| formula | space group | method | remark | frequency of the lowest Γ-point optical mode (negative values denote imaginary frequencies) [cm-1] |
|---|---|---|---|---|
| ZrSn2Se6 | P-31m | rVV10 | doubtful: it relaxed to a cell whose proportions differ from the given one's by over 8% | -31.05 |
| Cu5Ge | C2/m | DFT-PBEsol | - | 118.5 |
| Sc3Sb2S | P-3m1 | SevenNet-l3i5 (machine-learned potential) | - | 80.36 |
| In3PSb2 | Cm | MACE-MPA-0 (machine-learned potential) | - | 38.13 |
| Cs2ZnSi | Cmcm | DFT-PBEsol | - | 33.60 |
| Ti3V2N4 | C2/m | PET-OMat-S (machine-learned potential) | - | 153.8 |
| Rh5AgIn4 | P4/mmm | PET-MAD-S 1.6 (machine-learned potential) | - | 54.83 |
| ScRh2Si2 | I4/mmm | PET-OMAD-S (machine-learned potential) | - | 152.1 |
| NaYTl2Cl6 | R-3 | DFT-PBEsol | - | 31.35 |
| Ti7Co6 | R-3m | DFT-PBEsol | - | 91.16 |
| MoPt5Cu4 | P4/mmm | DFT-PBEsol | - | 44.10 |
| NiPS | P21/c | DFT-PBEsol | - | 115.6 |
| WMo2ReSe8 | Pm | rVV10 | - | 38.84 |
| K2MgH3F | Immm | DFT-PBEsol | - | 109.1 |
| CaMg3Cu3 | P63/m | DFT-PBEsol | - | 52.66 |
| BaYZn2Ge2 | P-3m1 | PET-OMat-S (machine-learned potential) | - | 50.78 |
| HfZrCTe | P-3m1 | MACE-MPA-0 (machine-learned potential) | - | 68.70 |
| HfZr2Cu | P4/mmm | MACE-MPA-0 (machine-learned potential) | - | 88.37 |
| Pt2ZnGa2 | P4/mbm | DFT-PBEsol | - | 60.05 |
| Zn2PAt | I-42d | DFT-PBEsol | - | 45.10 |
| Y6BiSe5 | C2/m | DFT-PBEsol | - | 60.29 |
| NaAcPo2 | R-3m | PET-MAD-S 1.6 (machine-learned potential) | - | 62.01 |
| Sc4Bi2O | I4/mmm | DFT-PBEsol | - | 58.47 |
| YMn4Si2 | Cmmm | SevenNet-l3i5 (machine-learned potential) | - | 110.8 |
| NaBa2RuO6 | Fm-3m | DFT-PBEsol | - | -59.58 |
| La3Ni7Cu2 | C2/m | DFT-PBEsol | doubtful: it relaxed to a cell whose proportions differ from the given one's by over 8% | 55.13 |
| Co2CuAl4 | I4/mmm | EAM (force field) | - | 85.37 |
| SrMgZn | P4/nmm | MACE-MPA-0 (machine-learned potential) | - | 72.65 |
| FrCdI3 | C2/m | DFT-PBEsol | - | 15.90 |
| CaNi2Ga2 | P4/nmm | DFT-PBEsol | - | 59.69 |
| YMoN3 | Pmc21 | DFT-PBEsol | - | 99.17 |
| Hf5In | P4/mmm | PET-OMat-S (machine-learned potential) | - | 47.33 |